Calculated properties

* Ca$_6$Sn$_2$O [Fm-3m]: r2SCAN density 3.45 g/cm^3, formation energy ΔE$_{cp}$ relative to the most competing phases 30 meV atom⁻¹, cohesive energy 3.66 eV per atom
* Ba$_2$HfO$_4$ [I4/mmm]: r2SCAN density 7.34 g/cm^3, formation energy ΔE$_{cp}$ relative to the most competing phases -10 meV atom⁻¹, cohesive energy 6.54 eV per atom
* YMgIn$_2$ [I-42m]: r2SCAN density 5.68 g/cm^3, formation energy ΔE$_{cp}$ relative to the most competing phases 114 meV atom⁻¹, cohesive energy 3.06 eV per atom, D(E$_F$) 0.70 per eV per atom
* Zr$_2$Mn$_3$Ni [R-3m]: r2SCAN density 7.04 g/cm^3, formation energy ΔE$_{cp}$ relative to the most competing phases 0 meV atom⁻¹, cohesive energy 4.53 eV per atom, D(E$_F$) 0.55 per eV per atom
* alpha-diplatinum silicide: r2SCAN density 14.99 g/cm^3, formation energy ΔE$_{cp}$ relative to the most competing phases -73 meV atom⁻¹, cohesive energy 6.11 eV per atom, D(E$_F$) 0.23 per eV per atom; vs measured: density = 16.268 g/cm³ (X-ray)
* lanthanum monosilicide (LaSi) [Cmcm]: r2SCAN density 5.35 g/cm^3, formation energy ΔE$_{cp}$ relative to the most competing phases -32 meV atom⁻¹, cohesive energy 5.11 eV per atom, D(E$_F$) 0.46 per eV per atom; vs measured: LaSi (Pnma): density = 5.43 g/cm³ (X-ray)
* gamma-YPS: r2SCAN density 4.05 g/cm^3, formation energy ΔE$_{cp}$ relative to the most competing phases -22 meV atom⁻¹, cohesive energy 6.89 eV per atom; vs measured: density = 4.04 g/cm³ (γ, theoretical (X-ray) density)
* PaN [Fm-3m]: r2SCAN density 13.46 g/cm^3, formation energy ΔE$_{cp}$ relative to the most competing phases -160 meV atom⁻¹, cohesive energy 7.37 eV per atom, D(E$_F$) 0.55 per eV per atom